{"compound": "NiAs-type MoN", "space_group": "P63/mmc", "system": "at 2.5 GPa", "method": "PET-OMat-S (machine-learned potential)", "lowest optical phonon at the zone centre (negative if imaginary) [cm⁻¹]": 157.9}
{"compound": "Ti7CN6", "space_group": "R-3m", "system": "uniaxial [0001] strain of +1.2%", "method": "PBE", "lattice constant a [Å]": 3.004, "lattice constant c [Å]": 52.30, "density [g/cm³]": 5.253, "mean distance to the nearest neighbour [Å]": 2.130, "shortest distance from N to its first shell of neighbours [Å]": 2.127, "longest distance from N to its first shell of neighbours [Å]": 2.163}
{"compound": "BaTaNb2O6", "space_group": "Amm2", "method": "MACE-MPA-0 (machine-learned potential)", "remark": "without LO-TO splitting", "highest zone-center phonon [cm⁻¹]": 594}
{"compound": "ScCu2InO4", "space_group": "P-3m1", "method": "r2SCAN", "remark": "without LO-TO splitting", "highest zone-center phonon [cm⁻¹]": 737}